We ran r2SCAN on SrCaPd2O6 (Amm2, orthorhombic) and found that its lattice constant a is 7.511 Å, its lattice constant b is 3.139 Å, its lattice constant c is 10.01 Å, its density is 6.143 g/cm³, its mean distance to the nearest neighbour is 2.093 Å and its shortest distance from Pd to its first shell of neighbours is 1.996 Å.